| compound | symmetry | system | functional | remark | result |
|---|---|---|---|---|---|
| orthorhombic TaSi2 | #70 | (001) slab, 13.0 Å film | DFT-PBE | - | density of states within about 0.2 eV of the Fermi level 0.615 states/eV per atom |
| tetragonal ordered Hf0.75Zr0.25O2 | #111 | neutral native Hf interstitial, 24-atom cell, from the pure elements | DFT-r2SCAN | doubtful: it includes the strain energy of another functional's geometry | formation energy 4.0 eV |
| orthorhombic PtAuSn8 | #21 | (010) slab, 11.8 Å film | DFT-PBE | - | work function 4.0 eV |
| SrSi2 | P4132 | (001) surface, 6.6 Å film | DFT-r2SCAN | - | work function 3.4 eV |